First-principles data

Q: What does DD-PBE0 on r2SCAN geometries give for an interstitial Mg atom in hydrogenated amorphous carbon (a-C:H) containing 36 at.% H (q = 0 e, averaged over the simulation cells) (remark: not checked against measurements; the glass is a bond-switching model; a lower path may be missing; the glass settles at the lowest site, which raises the barrier)?
A: The activation barrier for moving 10 Å from the ground-state site is 2.19 eV.

Q: What does HSE06-D3(BJ)//r2SCAN+rVV10 give for the reaction O-H* + InCp → O-In* + CpH (first ligand exchange) on amorphous InGaZnO4 with a surface OH density of 6.9 nm⁻² (cell area 1.16 nm²) (remark: not checked against measurements; a ligand has slipped in that state; one patch of a glass that a learned potential made)?
A: The E(pre-reaction complex) − E(surface) − E(gas-phase reactant) is -0.92 eV.

Task: estimate the r2SCAN+rVV10//rev-vdW-DF2 result for the elementary step cyclo[CCHCH2CHCHCHCHCH]* + O* -> cyclo[CCCH2CHCHCHCHCH]* + OH* on the Rh(100) surface (remark: not checked against measurements).
Answer: ΔEr (each adsorbed species calculated separately) -0.16 eV

Q: What does GGA-PBEsol give for perovskite CaTiO3 with 2 Ba for Ca and 2 Hf for Ti in 8 formula units (one quasi-random cell, stress-free, space group Cc, pseudocubic axes a ≤ b ≤ c) (remark: not checked against measurements)?
A: The a-axis lattice constant is 3.890 Å, the unit-cell edge length b is 3.890 Å, the c-axis lattice constant is 3.962 Å and the formula unit volume Vfu is 59.94 Å3.

Q: What does harmonic transition-state theory on RPBE//rev-vdW-DF2 give for the reaction Ru(C6H6)(chd)* → Ru(chd)* + C6H6* on Al-terminated RuAl(100) precovered with 6.2 CH3 per nm² (1.61 nm² cell, chd: 1,3-cyclohexadiene) (remark: may be too fast, as any rise to the separated fragments isn't counted)?
A: The log10 γ (reaction probability per gas-phase collision with the surface, no blocking by the layer, 300 °C) is -35.9.

Task: estimate the harmonic transition-state theory on optB88-vdW//rev-vdW-DF2 result for the reaction Al(iPr-amd)(CH3)2* → Al(CH3)2* + iPr-amd* on Co(0001) (iPr-amd: N,N'-diisopropylacetamidinate) (remark: the same calculation in rev-vdW-DF2 missed its lab check on barriers; the barrier may be far too high, as the path may not begin at the reactant's lowest pose; only an estimate, as no saddle converged).
Answer: log₁₀ of the forward rate constant kf (s⁻¹) at 200 °C -4.2, log₁₀ of the forward rate constant kf (s⁻¹) at 300 °C -1.7, log₁₀ of the forward rate constant kf (s⁻¹) at 400 °C 0.0, common logarithm of the rate constant of the back reaction in s⁻¹ per site, at 300 °C and unit coverages -0.6 and log10 of the probability of reaction per surface impingement from the gas at 300 °C -9.3

Task: estimate the result of a collision-limit estimate on r2SCAN-D4//PBE0-D3(BJ) for the gas-phase reaction Zr(tBu)(OMe)3 → Zr(OMe)3 + tBu (remark: not checked against measurements).
Answer: upper-bound log10 k(p→∞) at 300 °C, with k in s⁻¹ -0.1

Q: What does r2SCAN-D4//ωB97X-D3(BJ) give for the gas-phase dissociative ionization e⁻ + SbH2(NMe2) → SbH2 + NMe2⁺ (rearranged) + 2 e⁻ (remark: not checked against measurements)?
A: The minimum energy thermochemically required for the reaction at 0 K is 7.78 eV.

Task: estimate the r²SCAN result for O-deficient site (V_O) with 2 H added, close to the a-SiO2/a-InGaZnO4 interface (distance from interface 1 into the amorphous SiO2: 5.6 Å) (remark: one site in one model; includes a wider rearrangement of the stack; an unsure charge correction; the passivant doesn't stay bonded at the defect; not checked against measurements).
Answer: dissociation energy into 2 separate interstitial H atoms 4.1 Å into amorphous SiO2 (positive if bound), Fermi level at the valence band maximum of amorphous InGaZnO4 0.24 eV, BE (positive if bound) vs. 2 separate interstitial H 4.1 Å into a-SiO2, EF at the a-InGaZnO4 gap centre 0.24 eV and binding energy of 2 H atoms relative to separate interstitials 4.1 Å into amorphous SiO2 (positive if bound), Fermi level at the amorphous InGaZnO4 conduction-band edge 0.24 eV

Q: What does r2SCAN on HSE06 geometries give for a nitrogen–germanium defect pair (N_O–Ge_Y) in cubic Y2O3 (charge -1, spin 1/2, on the Y site with 6 O at a mean 2.28 Å, about C1 symmetry, nucleus: N with 1 Ge at 1.82 Å and 3 Y at 2.30 to 2.41 Å, part of the defect, 1.82 Å from the atom with the most spin) (remark: this charge is never the stable one; in a test radical the isotropic part was over 25% off the all-electron value)?
A: The isotropic part of the nitrogen-14 hyperfine tensor is 27.6 MHz and the dipolar hyperfine coupling T of ¹⁴N (A∥ = A_iso + 2T) is 8.51 MHz.

Task: estimate the RPBE on r2SCAN geometries result for Mg migration by the vacancy mechanism in Ta2C (P-3m1) (on Ta's site, paired with a vacancy of Ta) (remark: the same calculation in r2SCAN missed its lab check).
Answer: activation energy of diffusion at a fixed vacancy concentration 2.84 eV

Q: What does transition-state theory with Eckart tunneling on CCSD(T)//ωB97X-D3(BJ) give for the gas-phase reaction of IrCl3 with SiH2Cl2 giving the oxidative-addition product Ir(SiH2Cl)Cl4 (remark: the same calculation in ωB97M-V missed its lab check on rates; a large T1 diagnostic; overstated, as the saddle lies below the reactants; may be far slower at low pressure; strong spin-orbit coupling is left out; its basis overbinds saddles with such heavy atoms, so the barrier is probably too low)?
A: The log10 of the high-pressure-limit rate constant (cm³ molecule⁻¹ s⁻¹) at 100 °C is -16.0, the log10 of the high-pressure-limit rate constant (cm³ molecule⁻¹ s⁻¹) at 200 °C is -15.8, the log10 of the high-pressure-limit rate constant (cm³ molecule⁻¹ s⁻¹) at 300 °C is -15.7 and the log10 of the high-pressure-limit rate constant (cm³ molecule⁻¹ s⁻¹) at 400 °C is -15.6.

Q: What does HSE06 give for a near-interfacial Ge_i defect in a heterostructure of HfO2/SiO2 on Si0.75Ge0.25(001) epitaxially strained to Si (0.3 Å into the Si0.75Ge0.25 from interface 4, the lower (001) face of Si0.75Ge0.25 against SiO2, bonded to 3 Ge + 2 Si at charge +2, bonded to 1 Ge + 1 H + 1 Si at charge -1) (remark: one site in one model; the defect moves or rebonds away from this site; this method missed its lab check)?
A: The effective correlation energy U_eff at charge state +1 is -0.39 eV and the effective correlation energy U_eff at charge state 0 is 1.87 eV.

Task: estimate the PBEsol on HSE06 geometries result for Mn on B's site in BN (F-43m) (charge +1, spin 1/2, about D2d symmetry, nucleus: B with 4 N at 1.56 to 1.57 Å, 3.62 Å from the atom with the most spin, mean of 2 alike) (remark: not a gapped ground state in this method).
Answer: isotropic ¹¹B hyperfine coupling constant 0.30 MHz, ¹¹B anisotropic hyperfine constant b (A∥ = a + 2b) 0.59 MHz, ¹¹B nuclear quadrupole coupling eQV_zz/h -0.11 MHz and atomic spin population (Voronoi partitioning) 0.000 electrons

Q: What does HSE06-D3(BJ)//r2SCAN+rVV10 give for the etch step (*C)SiF3 + HF(g) + H2O(g) → *CH + H2O(g) + SiF4(g) (HF breaking the last Si-C back bond, with H2O as the proton's relay; once the site has reacted with 2 HF) on H-covered 4H-SiC(0001) with one adatom bound to each topmost Si (cell area 0.98 nm²) (remark: on the hexagonally stacked one of this polytype's two terraces)?
A: The calculated initial thin-slab band gap including surface states is 3.42 eV, the highest occupied orbital energy of the initial slab on the absolute vacuum scale is -6.87 eV and the lowest unoccupied orbital energy of the initial slab on the absolute vacuum scale is -3.46 eV.

Q: What does r2SCAN+rVV10 give for the reaction 1/2 Cl2(g) → Cl(surface) on initially bare Au(111), after adsorbing 1.1 Cl per nm² (0.87 nm² cell) (remark: this method missed its lab check)?
A: The mean reaction energy between zero coverage and this coverage is -1.34 eV.

Q: What does LDA give for a bilayer of PtSSe (S-Pt-Se from the bottom) in AbC BaC stacking (stacking order: bottom → top, anions: uppercase) (remark: not checked against measurements)?
A: The valence band maximum with respect to the top-surface vacuum level is -5.010 eV and the energy of the conduction band bottom with the top-side vacuum level set to zero is -4.392 eV.

Q: What does r²SCAN give for a vacancy–fluorine defect pair (V_O–F_O) in zircon-type HfSiO4 (charge -1, atom: Hf with 6 O at 2.09 to 2.31 Å and 1 F at 2.21 Å, 2.2 Å from the defect)?
A: The ground-state partial charge on hafnium from Bader analysis is 2.58 e and the shift in the QTAIM atomic charge of Hf from its value in the defect-free crystal is -0.16 e.

Q: What does B3LYP-D4/C-PCM give for the Sc(OH)F(H2O)-OSc(OH)2(H2O) cluster model of Sc2O3 at the first transition state of scandium–oxygen bond scission by HF2⁻ in water (3 further explicit waters, etchant at 1 mol/L, a path on which the metal first binds the new group; at this point: Sc-F forms)?
A: The angle between the incoming and leaving groups at the reaction center is 99 °.

Task: estimate the r²SCAN result for an In atom (bonded to 6 O; 3.41 Å from the defect) at interstitial H (charge -1; as a hydroxyl; nearest metals In at 2.6 Å, In at 2.7 Å, In at 3.2 Å, In at 3.2 Å and In at 3.4 Å) in amorphous In-Zn mixed oxide with a molar In-to-Zn ratio of 1:1 (remark: such values missed their lab check, which had only other elements; a learned potential made the glass; it may ionize in a larger cell; metals trap two of the electrons, and in HSE06 such forms are almost never as stable as charge +1).
Answer: ¹¹⁵In quadrupolar coupling constant C_Q -87 MHz and asymmetry parameter η of the electric field gradient tensor 0.51

Task: estimate the r²SCAN result for interstitial Mg in AlSb (F-43m) (charge +2).
Answer: Mg–Al interatomic distance (4 closest Al neighbours) 2.85 Å, Mg–Al stretching force constant for the 4 nearest Al neighbors 2.3 eV/Å², Mg–Sb interatomic distance (6 closest Sb neighbours) 3.09 Å and Mg–Sb stretching force constant for the 6 nearest Sb neighbors 1.0 eV/Å²

Q: What does r²SCAN give for a free-standing (112) slab, 0.23 nm thick, of intermetallic Al3Hf (I4/mmm) (D0₂₂ structure, 1 atomic layer) (remark: this method missed its lab check on elements' work functions; the relaxation wasn't fully converged; magnetic here, unlike the bulk, perhaps spuriously)?
A: The Φ is 4.18 eV.

Task: estimate the LDA result for perovskite CaTiO3 with 1 Ca replaced by Zn in a supercell of 8 formula units (σ = 0, SG Pm, apc ≤ bpc ≤ cpc) (remark: the same calculation in r2SCAN+rVV10 missed its lab check; the perovskite cell's tilts and polarity may come from its cation order; the cell is polar, so this may be a frozen ferroelectric's response).
Answer: ω_soft (E ∥ a) 126 cm^-1, frequency of the soft mode polarized along b 131 cm^-1, soft-mode frequency along the c axis 238 cm^-1, proportion of the ionic dielectric response along a arising from the soft phonon 0.30, relative weight of the soft mode in the phonon part of the permittivity (E ∥ b) 0.24 and soft-mode fraction of the ionic dielectric tensor component ε_ion,cc 0.17

Task: estimate the r2SCAN+rVV10//rev-vdW-DF2 result for the reaction Ru(cymene)(chd)* → Ru(chd)* + cymene* on Ru(10-15) precovered with 5.9 NH per nm² (1.69 nm² cell, chd: 1,3-cyclohexadiene, cymene: p-cymene) (remark: the same calculation in rev-vdW-DF2 missed its lab check on clean surfaces' barriers; the barrier may be far too high, as the path may not begin at the reactant's lowest pose; the layer rearranges into a higher form than its reference, and a lower one may exist; the search may have missed a lower arrangement of the layer).
Answer: ETS relative to the gas-phase reactant -1.68 eV

Task: estimate the r²SCAN result for a Zn atom (bonded to 4 O; 3.53 Å from the defect) at an O vacancy holding one H (charge -1; as H on metal; the missing O was bonded to 4 Zn; nearest metals Zn at 1.8 Å, Zn at 1.8 Å, Zn at 2.0 Å, Zn at 2.2 Å and Ga at 3.1 Å) in amorphous Ga-Zn mixed oxide with a molar Ga-to-Zn ratio of 1:2 (remark: not checked against measurements; a learned potential made the glass; it may ionize in a larger cell; metals trap two of the electrons, and in HSE06 such forms are almost never as stable as charge +1; without the cell's charged background, about 0.2 eV higher per unit of positive charge; with the core hole its sign may differ).
Answer: initial-state Zn 1s core-level shift (CLS) from the mean Zn binding energy in the defect-free film -0.26 eV and ΔEB(Zn 1s, initial state) with respect to the same site in the defect-free cell -0.06 eV

Task: estimate the r²SCAN result for an In atom (with a share of the trapped electrons; neighbours O at 2.12, 2.14, 2.17 and 2.19 Å; nearest metal In at 3.05 Å; 2.12 Å from the defect) at an O vacancy (charge 0; the missing O was bonded to 2 In and 1 Zn; nearest metals In at 1.2 Å, In at 2.1 Å, Zn at 2.2 Å, Zn at 3.1 Å and In at 3.4 Å) in amorphous In-Zn mixed oxide with a molar In-to-Zn ratio of 5:1 (remark: such values missed their lab check, which had only other elements; a learned potential made the glass).
Answer: ¹¹⁵In quadrupolar coupling constant C_Q -185 MHz and asymmetry parameter η of the electric field gradient tensor 0.60

Q: What does r2SCAN+rVV10 give for HBr adsorbed on α-cristobalite SiO2(101) with 4.9 Cl per nm² (coverage 0.61 per nm², intact)?
A: The smallest interatomic distance between non-bonded adsorbate Br and surface Cl atoms is 3.38 Å and the largest change in d(Br–H) from the free to the adsorbed molecule is 0.002 Å.

Task: estimate the PBEsol on r2SCAN+rVV10 geometries result for a t-Hf0.5Zr0.5O2 (101) slab in vacuum (P42/nmc, 6 cation layers) (indexed on a 3.6 × 3.6 × 5.2 Å cell, Hf and Zr in alternate planes, bare, doped with 1 N for O and 1 F for O per 45 Å² cell, dopants in the second cation layer) (remark: not checked against measurements; the doped film is only metastable).
Answer: N solution energy with HF and NH3 as sources and H2O as sink 1.450 eV per N and vacuum-level offset of the doped film minus that of the undoped film (dopant-side face relative to the opposite face) -0.75 eV

Q: What does r²SCAN give for an Li atom dissolved interstitially in amorphous W4N (geometry-optimized from the largest cavities, site average) (remark: a learned potential made the glass)?
A: The net Bader charge on Li at the saddle point of the lowest-barrier jump is 0.81 e, the volume enclosed by the zero-flux surfaces around Li at the lowest-barrier hop's saddle point is 2.6 Å3, the magnetic moment of Li at the easiest hop's saddle is 0 Bohr magnetons and the distance from Li to its nearest atom at the easiest hop's saddle is 1.92 Å.

Q: What does RPBE give for Cu-doped Σ9 (114)[1-10] symmetric tilt grain boundary of fcc Ir (one solute per 1.25 nm² of boundary area) (remark: only its sign in r2SCAN was checked against measurements; the parted cell's thin grains changed as it relaxed)?
A: The Rice-Wang ΔW_sep per solute, no solute migration to a better surface site after cleavage (< 0 embrittling) is -0.35 eV.

Q: What does r2SCAN on r2SCAN+rVV10 geometries give for an N atom (in C12H30MoN4; bonded to C and Mo, and to W of the surface; one of 2 alike) of reacted Mo(NtBu)2(NMe2)2 (split into C10H24MoN3 (on W) and C2H6N (on W)) on clean W(110) (adsorption density 0.67 nm⁻²) (remark: other products may be lower)?
A: The initial-state Bader charge of N (no core hole) is -1.21 e, the QTAIM charge of N in the presence of the core hole, including the hole's charge is -1.18 e and the number of electrons gained by the adsorbate on core-hole formation from Bader analysis, which overestimates the charge transfer is 0.83.

Task: estimate the r²SCAN result for Ru replacing Cu at the (112)[1-10] STGB in θ-CuAl2 (one solute per 0.83 nm² of boundary area) (remark: not checked against measurements).
Answer: impurity segregation energy at the most favourable site with respect to a substitutional lattice site in bulk CuAl2 (negative = exothermic) -0.90 eV